Computed values

Within AM05, Hf₂TiSiO₈ (Cmm2) (biaxial ε∥ = -2%, (100) plane) is found to have a calculated lowest direct band-gap energy E_dir of 2.022 eV.
Within MACE-MPA-0 (machine-learned potential), NiAgCu₂ (R3m) (remark: without LO-TO splitting) is found to have an ω_max(Γ) of 240 cm⁻¹.
PbTaO₃ (Pm3̄m) (external pressure of 20 GPa) was studied in PET-OMat-S (machine-learned potential), where its atomic volume equals 12.5 A^3/atom.
A sheet of WTe2 (+4% uniaxial strain in its plane, at right angles to a shortest lattice vector) was studied in MS2, where its calculated Eg equals 0.00 eV.
PdCo3Si8 (Cmmm) was studied in LDA, where its density of states N(E) averaged over approximately EF ± 0.4 eV equals 0.268 states/eV per atom.
Within PBEsol, Ni3Ag3Sn2 (Pmm2) is found to have a calculated density of 10.01 g/cm³, a mean NN distance of 2.657 Å, a cell parameter a of 4.408 Å, a b lattice parameter of 5.589 Å, a c-axis lattice parameter of 4.962 Å and a mean Ag-site bond distance (CN = 12) of 2.808 Å.
Within PBE, Hf2N2O (Cm) (+4.5% shear strain between [010] and [100]) is found to have an electron band mass of 1.23 mₑ.
Within r2SCAN, KBaF₃ (Pm3̄m) is found to have a calculated Eg of 5.31 eV.